We ran LAK with a full core hole on r2SCAN geometries on the O atom (of those within 4 Å) whose 1s level changes most at an O vacancy (charge +2) in amorphous mixed oxide of indium, gallium and zinc in the atomic proportions 3:2:1 (remark: such values missed their lab check; a learned potential made the glass; some sites aren't minima in HSE06; some sites include a lasting rearrangement of the glass) and found that its shift of the onset of the O K-edge absorption (relative to the same atom without the defect, mean over 36 sites) is -0.25 eV, its shift of the onset of the O K-edge absorption (relative to the same atom without the defect, lowest of 36 sites) is -1.76 eV, its shift of the onset of the O K-edge absorption (relative to the same atom without the defect, highest of 36 sites) is 0.83 eV, its scatter (1σ) of the shift of the onset of the O K-edge absorption (over 36 sites) is 0.53 eV, its shift of the onset of the O K-edge absorption (relative to the same atom without the defect, mean over the 4 sites where it's bonded to 2 In and 1 Ga) is -0.34 eV and its shift of the onset of the O K-edge absorption (relative to the same atom without the defect, mean over the 5 sites where it's bonded to 2 In, 1 Ga and 1 Zn) is -0.08 eV. When a Zn atom (neighbours O at 1.92, 1.93 and 2.06 Å; H at 1.65 Å; nearest metal Zn at 2.92 Å; 1.65 Å from the defect) at interstitial H (charge -1; as H on metal; nearest metals Zn at 1.6 Å, Ga at 1.8 Å, Ga at 2.6 Å, Ga at 3.2 Å and In at 3.2 Å) in amorphous mixed oxide of indium, gallium and zinc in the atomic proportions 1:2:1 is calculated with HSE06 ΔSCF on r2SCAN geometries (remark: not checked against measurements; a learned potential made the glass; usually not the lowest form at this charge; includes a lasting rearrangement of the glass; without the cell's charged background, about 0.2 eV higher per unit of positive charge), the core-level Zn 2p binding-energy shift (relative to its element's mean in the defect-free film) is -0.33 eV. When a substitutional Co impurity at the In site (Co_{In}) in ZnInGaO4 (R3m) (ordered model, charge +1, 1 unpaired electron) is calculated with r2SCAN + T-matrix (remark: not checked against measurements; the defect's scattering is probably a little low; a charged defect's resonance can depend on the cell's size; leaves out scattering by the defect's spin or reorientation; the change in the bonds probably reaches beyond the atoms calculated; the real, disordered material conducts heat much less well), the lowest resonant phonon-scattering frequency (sharp or broad, from the scattering phase shifts) is 2.6 THz. When a substitutional Co impurity at the Zr site (Co_{Zr}) in monoclinic ZrO2 (charge +1, spin 2, about C1 symmetry, nucleus: O with 1 Co at 1.94 Å and 3 Zr at 2.23 to 2.35 Å, 1.94 Å from the atom with the most spin) is calculated with HSE06 (remark: a lower, rearranged state exists; the ground state is unsure), the principal ¹⁷O hyperfine value (smallest in size) is -0.13 MHz, the principal ¹⁷O hyperfine value (middle in size) is -4.88 MHz, the principal ¹⁷O hyperfine value (largest in size) is -6.29 MHz and the core-polarization part of the isotropic ¹⁷O hyperfine coupling is 0.51 MHz. When H elimination from cyclo[C(CH2)CHCHCHCH]* to cyclo[C(CH)CHCHCHCH]* + H* on HfSi(210) with Si termination (axes b < c < a) is calculated with rev-vdW-DF2, the C-H distance in the transition state (breaking bond) is 1.60 Å, the magnitude of the transition state's imaginary frequency (rigid slab) is 1163 cm-1, the net Bader charge on the adsorbate in the transition state is -1.60 e and the zero-point correction to the forward barrier is -0.17 eV. We ran r2SCAN + Kubo-Greenwood on PBEsol geometries on structurally amorphous Ru36Ta24N40 (melt-quenched, atoms at rest) (remark: this method missed its lab check on glasses; the true value may be far higher, owing to localization; its elements have begun to separate, so it may depend on the cell's size; a learned potential made the glass) and found that its residual resistivity is 302 μΩ cm. We ran r2SCAN+rVV10 on SiMe3Cl adsorbed on α-cristobalite SiO2(101) with 4.9 Si-H per nm² (coverage 0.61 per nm², intact) and found that its shortest nonbonded distance from adsorbate Cl to surface Si is 3.74 Å. We ran PBEsol on r2SCAN geometries on an extra In atom in amorphous Zr2Al2O7 (mean over cells' lowest sites) (remark: not checked against measurements; a learned potential made the glass; charge or spin leaves the guest in some cells) and found that its transition level above valence band (+1/0) is 3.24 eV. We ran PBEsol ΔSCF on r2SCAN geometries on the Nb–La complex (Nb_{Hf}–La_{Hf}) in m-HfO2 (charge 0, atom: O with 1 Nb at 1.95 Å and 2 Hf at 2.13 to 2.18 Å, 1.9 Å from the defect) (remark: such values missed their lab check) and found that its core-level O 1s binding-energy shift (relative to the same site in the perfect crystal) is 0.37 eV and its core-level O 1s binding-energy shift (relative to the mean over O's sites in the perfect crystal) is 0.13 eV. When the aqueous-phase reaction between Si(OH)(CH3)(OSiH3)2 and NH2OH forming CH4 and Si(OH)(ONH2)(OSiH3)2 (undissociated molecules at 1 mol/L in pure water, no explicit solvent) is calculated with r2SCAN-D4/SMD//B3LYP-D4 (remark: checked against only a few measurements), the Gibbs energy of reaction at 25 °C is -88.2 kJ/mol. We ran r2SCAN on zinc interstitial in amorphous Ti35Al15N50 (relaxed from the largest voids, mean over sites) (remark: not checked against measurements; a learned potential made the glass) and found that its solution energy (against bulk Zn) is 1.40 eV. When a Cl atom (bonded to Cu of the surface) of reacted SiHCl3 (split into Cl2HSi (on Cu and O) and Cl (on Cu)) on clean Cu2O(111) surface (coverage 0.81 per nm²) is calculated with r2SCAN ΔSCF on r2SCAN+rVV10 geometries (remark: not checked against measurements; another termination may be more stable; the surface is metastable, as it has a lower form; includes a rearrangement of the slab; other products may be lower), the core-level Cl 2p3/2 binding-energy shift (relative to Cl bonded to Si in gaseous SiHCl3) is -3.47 eV, the initial-state part of the Cl 2p3/2 shift (relative to Cl bonded to Si in gaseous SiHCl3) is -1.09 eV and the final-state (screening) part of the Cl 2p3/2 shift (relative to Cl bonded to Si in gaseous SiHCl3) is -2.38 eV. We ran a collision-limit estimate on r2SCAN-D4//PBE0-D3(BJ) on the gas-phase reaction InMe2(CF3) → InMe(CF3) + Me (remark: not checked against measurements) and found that its log10 of an upper bound on the high-pressure rate constant in s⁻¹ (200 °C) is -8.4, its log10 of an upper bound on the high-pressure rate constant in s⁻¹ (300 °C) is -3.7 and its log10 of an upper bound on the high-pressure rate constant in s⁻¹ (400 °C) is -0.5. When the reaction MoF5* → MoF4* + F* on Si-terminated Mo3Si(110) precovered with 5.9 CH3 per nm² (1.35 nm² cell) is calculated with r2SCAN+rVV10//rev-vdW-DF2 (remark: the same calculation in rev-vdW-DF2 missed its lab check on clean surfaces' barriers; the layer rearranges into a higher form than its reference, and a lower one may exist; the surface itself rearranges; further bonds break past the saddle), the activation barrier from the adsorbed reactant is 0.55 eV. We ran HSE06 on the H–C complex (H_{i}–C_{N}) in sinoite (Si2N2O) (in its lowest form at each charge) (remark: not checked against measurements) and found that its change in formation energy at a hydrostatic volume change of -1.5% (charge 0) is 32 meV, its change in formation energy at a hydrostatic volume change of +1.5% (charge 0) is -39 meV, its change in formation energy at -2% biaxial strain in the (001) plane (charge 0) is 4 meV, its change in formation energy at +2% biaxial strain in the (001) plane (charge 0) is -73 meV, its change in formation energy at -1% strain under uniaxial stress along [100] (charge 0) is 0 meV and its change in formation energy at +1% strain under uniaxial stress along [100] (charge 0) is -4 meV. When subsurface interstitial F under the Sc-terminated ScSi(010) surface (axes c < a < b, the most weakly bound atom of an adsorbed layer of 5.2 F atoms/nm² (3 per cell), with the others left on the surface, most stable site up to 2.15 Å deep) is calculated with rev-vdW-DF2, the largest displacement of a host atom (in the cell, from all its F atoms together) is 0.53 Å and the strain energy of the host lattice (in the cell, from all its F atoms together) is 2.01 eV. When a substitutional Ge impurity at the Zr site (Ge_{Zr}) in ZrC (Fm-3m) is calculated with r2SCAN (remark: not checked against measurements), the solution energy (against bulk Ge and bulk Zr) is 6.86 eV. When the band of the rock of SH2 bonded to Zn (mixed with the wag of SH2 bonded to Zn; the higher in wavenumber of 2 such; one mode per cell) at the reacting site after the step S-H* + HfCl4 → S-HfCl3* + HCl on H2S/zb-ZnS(110) (one molecule per top-layer Zn, 1/3 dissociated into SH and H) (1.2 nm² cell) is calculated with r2SCAN+rVV10 (remark: not checked against measurements; the product may have lower forms), the infrared intensity (per cell, field normal to the surface) is 0.0 km/mol. When the transition state of the gas-phase abstraction Rh(acac)(cod) + CH3 → Rh(cyclo[CH2CH2CHCHCH2CHCHCH])(acac) + CH4 (doublet path; acac: acetylacetonate, cod: 1,5-cyclooctadiene) is calculated with ωB97X-D3(BJ), the magnitude of the imaginary frequency is 1559 cm-1, the total Hirshfeld charge on the first reactant's atoms is 0.02 e and the net spin population on the first reactant's atoms is 0.45. When the reaction HCl(g) → HCl(surface, split or whole) on Si(111) surface, reconstructed (2×2) with adatoms and rest atoms and initially bare, after adsorbing 2.0 HCl per square nanometre (1.53 nm² cell) is calculated with HSE06//r2SCAN+rVV10 (remark: r2SCAN+rVV10 missed its lab check on metals; a rebuilt layer, which a real surface needn't reach), the mean reaction energy (from zero up to this coverage) is -2.92 eV and the mean reaction energy (from 0.7 per nm² up to this coverage) is -2.90 eV. When a free-standing (101) slab, 2.96 nm thick, of Pt2Si (I4/mmm) (27 atomic layers, both faces Pt-terminated and cut 0.82 Å above the next Si layer, 300 K, current along [1-1-1]) is calculated with RPBE on rescaled r2SCAN geometries (remark: not checked against measurements), the ballistic conductance per width (Fermi level shifted by -0.2 eV) is 17.9 G₀/nm, the ballistic conductance per width (Fermi level shifted by -0.1 eV) is 18.1 G₀/nm, the ballistic conductance per width (Fermi level shifted by +0.1 eV) is 18.2 G₀/nm and the ballistic conductance per width (Fermi level shifted by +0.2 eV) is 18.9 G₀/nm. We ran LDA on r2SCAN+rVV10 geometries on a freestanding Hf0.5Zr0.5O2 membrane with (010) faces and 6 cation layers, derived from the antipolar orthorhombic Pbca polymorph (indexed on a 10.0 × 5.2 × 5.1 Å cell, Hf and Zr in alternate planes, at +1.5% biaxial strain, bare) (remark: not checked against measurements; it may have no barrier to the lower form; only metastable) and found that its surface energy (mean of both faces, relative to the equally strained crystal) is 1.77 J/m², its energy relative to the bulk monoclinic (P21/c) phase without strain is 547.6 meV per cation and its magnitude of the difference between its faces' vacuum levels is 0.03 eV. When a substitutional B impurity at the Ge site (B_{Ge}) in alpha-quartz GeO2 (net spin 1 μB at charge 0 and 0 μB at charge -1) is calculated with r2SCAN (remark: such energies were too low in their lab check), the vertical emission energy if radiative (electron capture at charge 0) is 0.95 eV, the vertical photoionization energy (electron release from charge -1) is 3.69 eV, the vertical emission energy if radiative (hole capture at charge -1) is 0.53 eV and the vertical photoionization energy (hole release from charge 0) is 3.27 eV. When NiSi2 (Fm-3m) (fluorite-type structure, in tension along [110], other stresses relaxed) is calculated with r2SCAN (remark: past the first instability in r2SCAN), the transverse strain (perpendicular to the load and to [001], at 17.5% tensile strain) is -1.6 %, the transverse strain (perpendicular to the load and to [001], at 20% tensile strain) is -2.0 %, the transverse strain (perpendicular to the load and to [001], at 22.5% tensile strain) is -3.0 %, the transverse strain (perpendicular to the load and to [001], at 25% tensile strain) is -4.8 % and the transverse strain (perpendicular to the load and to [001], at 27.5% tensile strain) is -11.3 %.